| Crystal | System | Theory | Remark | Transition-state energy relative to the isolated neutral passivated site and gas-phase H₂ [eV] |
|---|---|---|---|---|
| a Ge dangling bond (backed by three Ge) near the interface of Al2O3 on Ge(001) | 0.7 Å into the Ge from interface 1, the upper (001) face of Ge against Al2O3, total charge 0, reaction: Ge-H + H′2 → Ge-H′ + HH′ | HISS | one path at one site in one model; an end point may not be fully relaxed; more than one step, with one saddle converged; HSE06 and r2SCAN have different tops; not checked against measurements | 0.41 |